Simulation summary

Formula  Symmetry  Case  Functional  Remark  Magnetic moment [μB per atom]  measured
LaYFe$_{2}$CGe$_{2}$  Cm, #8  (010) surface, 10.0-Å-thick slab  r²SCAN  doubtful  0.4  -
CoNiCu$_{4}$  Cm, #8  (010) surface, 3.7-Å-thick slab  HSE  -  0.5  -
RhCo2Ni2Al5  P4/mmm  -  HSE  -  0.2  -
HfVSnS6  Cm  sheet, 2 layers  r2SCAN+D3(BJ)  -  0.1  -
Gd2CoAl4Ge2  I4/mmm  (001) surface, 9.7 Å film  HSE  -  1.6  -
CoPd$_{2}$  I4/mmm, #139  (001) surface, 5.5-Å-thick slab  SOGGA  -  0.9  -
MnPt$_{2}$Zn$_{8}$  Immm, #71  (010) surface, 3.5-Å-thick slab  r²SCAN  not the ground state  0.4  -
TiTaMnIr  -  slab cut parallel to the (110) plane, approx. thickness 9 Å, Co instead of the outermost Ir  GGA-PBEsol  -  0.0  -
MnZnF$_{4}$  P2$_{1}$/c, #14  -  HSE  not the ground state  0.8  -
D03 Fe3Co  Fm-3m  -  GGA-PBEsol  -  2.3  Fe3Co (phase not stated): saturation moment per atom 2.5 μB (approximate peak value of Fe-Co alloys near this composition)
Mg$_{2}$V$_{3}$O$_{8}$  C2/m, #12  (100) surface, 9.8-Å-thick slab  r²SCAN  -  0.2  -
Nb$_{2}$RuCo$_{3}$  P6$_{3}$/mmc, #194  (10$\bar{1}$0) surface, 8.2-Å-thick slab  GGA-PBEsol  -  0.0  -